Calculated properties

| Crystal | Space group | System | Method | Remark | (+/0) CTL above the VBM [eV] | (+/0) CTL below the CBM [eV] | (0/2-) CTL above the VBM [eV] | (0/2-) CTL below the CBM [eV] |
|---|---|---|---|---|---|---|---|---|
| h-BN | P6<sub>3</sub>/mmc | palladium interstitial | r2SCAN+rVV10 with HSE06 band edges | a lower state may be missing; less sure for a partly filled d or f shell; the host's gap may be too narrow | 1.53 | 3.98 | 5.03 | 0.49 |